First-principles data

PdSe₂/PtS₂ van der Waals heterostructure / r2SCAN+rVV10 with HSE06 band edges / electron barrier from the lower sheet into the upper: 0.452 eV
GaSe/ZnPS₃ van der Waals heterostructure / r2SCAN+rVV10 with HSE06 band edges / electron barrier from the lower sheet into the upper: -0.004 eV
Mo₀.₅W₀.₅Se₂/PtSe₂ van der Waals heterostructure / r2SCAN+rVV10 with HSE06 band edges / electron barrier from the lower sheet into the upper: 0.399 eV
MoTe2 on MgPSe3 / r2SCAN+rVV10 with HSE06 band edges / electron barrier from the lower sheet into the upper: -0.130 eV